Simulation summary

DFT (r2SCAN) predicts that HfO2 with the monoclinic P21/c structure and dual cation substitution by Ba (3.12%) and Mo (3.12%) (stress-free, one quasi-random Hf30BaMoO64 cell) has a mean static dielectric constant at fixed strain of 19.5, a lowest principal clamped static permittivity ε^S of 15.8, a median principal value of the static relative permittivity tensor, constant strain of 20.5 and a highest principal static k value at fixed strain of 22.3.
r²SCAN+rVV10 predicts that the etch step (*Ge)Ge(OH)3 + H2O(g) → *GeH + Ge(OH)4(g) (H2O breaking the last Ge-Ge back bond; once the site has reacted with 2 H2O) on hydrogen-passivated Ge(100)-2×1 surface with one hydrogen atom on each dimer atom (1.28 nm² cell) (remark: its k-points omit Γ, so the gap may be too wide) has a slab HOMO energy vs. vacuum before the reaction step of -4.89 eV and a LUMO level of the slab before the etch step (E_vac = 0) of -3.40 eV.